- RhPt3Sb4 (space group P-3m1): r2SCAN meta-GGA bulk modulus 141 GPa
- MgTaRu2 (space group No. 225): r2SCAN meta-GGA bulk modulus 213 GPa
- SO2 (space group Aea2): r2SCAN meta-GGA bulk modulus 8 GPa
- TaIrSn (space group No. 131): r2SCAN meta-GGA bulk modulus 197 GPa